Calculated properties

According to r2SCAN ΔSCF on r2SCAN+rVV10 geometries, a surface As atom (bonded to Ga, and to N of the adsorbate; 0.1 Å above the adsorbate-free surface's top heavy atom) beside reacted NF3 (split into FN (on As and Ga) and 2 × F (on Ga)) on bare GaAs(110) surface (coverage 0.74 per nm²) (remark: its lab check passed, but had no case like this; other products may be lower; less sure, as electrons probably drifted into a level that the hole pulls down) has a XPS chemical shift of As 3d5/2 from the substrate component of 0.77 eV and a final-state contribution to the As 3d5/2 core-level shift relative to the substrate peak of -0.24 eV. According to HSE06 ΔSCF on r2SCAN+rVV10 geometries, a surface As atom (bonded to Ga and As, and to Cl of the adsorbate; 0.1 Å above the adsorbate-free surface's top heavy atom) beside reacted ClF3 (split into Cl (on As and In), F (on Ga), F (on In) and F (on Ga and In)) on bare In₀.₅Ga₀.₅As(110) surface (coverage 0.69 per nm²) (remark: its lab check passed, but had no case like this; the alloy is an ordered stand-in; other products may be lower; less sure, as electrons probably drifted into a level that the hole pulls down) has a XPS chemical shift of As 3d5/2 from the substrate component of 1.58 eV.